First-principles data

| crystal | space group | system | functional | remark | E_form [eV] |
|---|---|---|---|---|---|
| Mg4SiGe | P4/mmm | neutral antisite Ge on the Si sublattice (Ge_{Si}), 24-atom cell, chemical potentials of the pure elements | PBEsol+D3(BJ) | doubtful: it includes the strain energy of another functional's geometry | -0.4 |
| HfSnO4 | Cmmm | neutral O vacancy (V_{O}) (next to 1 Hf and 2 Sn), 24-atom cell, chemical potentials of the pure elements | DFT-PBE | - | 3.9 |
| SnGe5 | P3m1 | neutral H interstitial, 24-atom cell, Ge-rich | DFT (r2SCAN) | doubtful: it includes the strain energy of another functional's geometry | 1.2 |
| Cd7S5Se2 | R3m | neutral Cd vacancy (site 4 of 7), 42-atom cell, from the pure elements | r²SCAN+rVV10 | doubtful: it includes the strain energy of another functional's geometry | 4.7 |
| Ti5Al2C3 MAX phase | - | neutral C vacancy (V_{C}) (site 1 of 2), 40-atom cell, chemical potentials of the pure elements | DFT-PBEsol | - | 2.4 |
| CaPbB4C4 | I422 | neutral antisite Ca on the Pb sublattice (Ca_{Pb}), 40-atom cell, chemical potentials of the pure elements | AM05 | doubtful: it includes the strain energy of another functional's geometry | -3.6 |
| W3MoSi8 | P2/m | neutral Si vacancy (site 1 of 4), 24-atom cell, from the pure elements | DFT (r2SCAN) | - | 2.8 |
| rock-salt lead selenide | - | neutral Pb vacancy (V_{Pb}), 32-atom simulation cell, Pb-rich chemical potentials | DFT-PBE | - | 2.3 |